Simulation summary

With PBEsol, we obtain for a thin (110)-oriented layer of RuCuZn2 (≈8 Å thick, Cu → Pd substitution at the outermost Cu sites) a calculated E_gap of 0.00 eV.
With WC, we obtain for CdHg2S3(100) in Imm2, no. 44 (6.2 Å thin film) a VBM depth below vacuum of 5.63 eV.
With r²SCAN, we obtain for MgPtPdGe(110) in F-43m, no. 216 (4.4 Å thin film) a γ_surf of 0.82 J m-2.
With PBEsol, we obtain for Ag4Ga4Se3S5 in P1, no. 1 a calculated E_gap of 0.84 eV.
With HISS, we obtain for Sr substituting for La (13-fold site) in La6CoTe2 in P31m (1 in 18) an electronic density of states near the Fermi level (within about 0.4 eV) of 0.804 states/eV per atom.
With r²SCAN, we obtain for P_S (next to 2 Cd and 2 Mg) in Mg3Cd3S2Te4 in P1, no. 1 (site fraction 1/6) a cell parameter a of 4.483 Å, a unit-cell edge length b of 8.939 Å, a c-axis length of 9.671 Å, an average distance from the dopant site to its 4 nearest neighbors of 2.584 Å and a lattice volume change on a per-atom basis of 0.223 %.
With r2SCAN+rVV10, we obtain for the (001) surface of Ir8Rh2Co in C2/m (5.8 Å film) an electronic density of states near the Fermi level (within about 0.2 eV) of 1.305 states/eV per atom, a spin polarization ratio near the Fermi energy of -5.18 % and a maximum spin magnetic moment on a single atom of 2.151 μ_B.
Calculations on ScGeSe in P4/nmm, no. 129 with MACE-MPA-0 (machine-learned potential) yield an E_f of -1.09 eV/atom.
Calculations on Sr_La in La2AuIn8 in P4/mmm, no. 123 (site fraction 1/8) with r²SCAN yield a substitutional energy of 0.80 eV.
With r2SCAN+rVV10, we obtain for Mn_Ta (site 2 of 2) in 6R-tantalum(IV) selenide (site fraction 1/8) a cell parameter a of 3.466 Å, a c-axis length of 38.20 Å, an average distance from the dopant site to its 6 nearest neighbors of 2.590 Å and a lattice volume change on a per-atom basis of 0.301 %.
Calculations on MgCdSc3Ag in I4/mmm, no. 139 with r²SCAN yield an atomic volume of 21.5 A^3/atom.
With LDA, we obtain for Ga4As3Sb in I-42m, no. 121 a calculated energy separation between the highest filled and lowest empty states of 0.055 eV.
Calculations on the (010) facet of thallic fluoride (TlF3) in Pnma, no. 62 (3.5 Å thin film) with HSE06 yield a calculated E_gap of 4.34 eV.
Calculations on PtAu4Ag(010) in Cmc2_1, no. 36 (22.1 Å thin film) with optPBE-vdW yield an electronic density of states near the Fermi level (within about 0.2 eV) of 0.362 states/eV per atom.
Calculations on Br_Cl in a sheet of lithium hexachlorohafnate (Li2HfCl6) (site fraction 1/24) with rMS-RPBEl (remark: doubtful: it includes the strain energy of another functional's geometry) yield a substitutional energy of 0.48 eV.
Calculations on the (110) surface of Ni4AgAl5 in P4/mmm (6.1 Å film) with r2SCAN+rVV10 yield a WF of 4.81 eV.